First-principles data

| crystal | space group | system | functional | remark | calculated band gap [eV] | expt. |
|---|---|---|---|---|---|---|
| CrCu8 | #139 | (1 0 0) facet, 7.6 Å film | HSE06 | - | 0.00 | - |
| In2Ga2PSb3 | P3m1 | (11-20) surface, 6.5 Å film | HISS+SOC | - | 1.24 | - |
| AuGaS2 | #9 | - | GW (G0W0 from r2SCAN) | - | 2.24 | - |
| Cs3Rb3Bi2 | - | (11-20) film, about 10 Å thick, with K for the outermost Cs | vdW-DF3-opt2 | - | 0.00 | - |
| SnPb7S2Se2Te4 | #107 | - | HSE06 | - | 0.25 | - |
| Ca3STe2 | #194 | - | PBEsol | - | 1.39 | - |
| ordered Ba0.75Sr0.25 | - | (001)-oriented slab, about 14 Å thick ({110} on the underlying cubic axes) | PBEsol+D3 | - | 0.00 | - |
| Mn2Pt5Zn | - | (100)-oriented slab, about 8 Å thick ({110} on the underlying cubic axes), with V for the outermost Mn | HSE06 | - | 0.00 | - |
| Au3GeSb | #2 | (1 0 0) facet, 8.5 Å film | HSE06 | - | 0.00 | - |
| Ba2HfZrO6 | #225 | - | HSE06 | - | 4.76 | - |
| Sc3Rh | #62 | - | optPBE-vdW | - | 0.00 | Sc3Rh (phase not stated): band gap 0 eV (a metal, no gap) |
| KLiAg2I4 | #23 | - | LDA | - | 1.50 | - |
| Ti4TaN4 | #87 | - | HISS | - | 0.00 | - |
| ScMnSi | Pnma | - | HISS | - | 0.00 | - |
| IrSnS4 | #12 | nanosheet, 4 layers | rVV10 | - | 0.00 | - |
| InGaTeS5 | P1 | - | PBEsol | doubtful: it relaxed to a cell whose proportions differ from the given one's by over 8% | 1.70 | - |
| RuNi2Cu2Al5 | #123 | (1 1 0) facet, 6.3 Å film | PBEsol | - | 0.00 | - |
| Na3LiH4Se4 | P2 | - | HSE06 | - | 3.73 | - |
| WRu3 | #139 | - | optB88-vdW | - | 0.00 | - |
| TaMo6 | #139 | (1 0 0) facet, 7.9 Å film | HSE06 | - | 0.00 | - |
| ordered Hg0.5Zn0.5S | #33 | (0 1 0) facet, 7.9 Å film | HSE06 | - | 2.61 | - |
| Be2CdSe3 | Fdd2 | (010) surface, 5.8 Å film | PBEsol+D3 | - | 2.30 | - |
| MnPdS2 | R-3m | (10-10) surface, 3.6 Å film | HSE06 | - | 0.00 | - |
| Ta2MoMn | #123 | (1 1 0) facet, 4.4 Å film | HSE06 | - | 0.00 | - |